Simulation summary

According to RPBE ΔSCF on r2SCAN+rVV10 geometries, a surface Rh atom (bonded to 9 Rh, and to W of the adsorbate; 0.2 Å above the adsorbate-free surface's top heavy atom) beside the adsorbed product of the step WF6 → WF5* + F* on clean Rh(111) surface (coverage = 1.01/nm2) (remark: its lab check passed, but had no case like this; the product may have lower forms) has a binding energy of the Rh 3d5/2 photoemission line (zero at the Fermi level, calibrated using one measured line) of 307.41 eV and a rhodium 3d5/2 core-electron binding energy shift (ΔCEBE) from the same level in the substrate of 0.19 eV.